Simulation summary

rhombohedral PF3 [R3m]
functional: HSE06+D3
formation energy: -2.4 eV per atom

LiNbO3-type MgTiO3 [R3c]
functional: r²SCAN+U
formation energy: -3.2 eV per atom
lab value: MgTiO3 (R-3): formation enthalpy = -3.2597 eV/atom (298.15 K, solution calorimetry)

orthorhombic BiB3O6 [Pna21]
functional: r2SCAN meta-GGA
formation energy: -2.3 eV per atom

rhombohedral Hf3In2P2 [R-3m]
functional: r2SCAN meta-GGA
formation energy: -0.8 eV per atom

triclinic YAg3Se3 [P1]
functional: r²SCAN+rVV10
formation energy: -0.8 eV per atom

SiTe [C2/m]
functional: r²SCAN+rVV10
formation energy: 0.0 eV per atom

orthorhombic Hf4Ru7As6 [Amm2]
functional: r2SCAN meta-GGA
formation energy: -0.7 eV per atom

Lu2HfO5 [Cmcm]
functional: PBE0
formation energy: -3.7 eV per atom

YSi3O [P-3m1]
functional: r2SCAN meta-GGA
formation energy: -1.4 eV per atom

tetragonal Cd3Ga2Si2P4S4 [P-4]
functional: r2SCAN meta-GGA
formation energy: -0.6 eV per atom

YCrTeO6 [P-31c]
functional: r²SCAN+U
formation energy: -2.4 eV per atom

cubic DyLu3Hg4 [Im-3m]
functional: GGA-PBEsol
formation energy: -0.5 eV per atom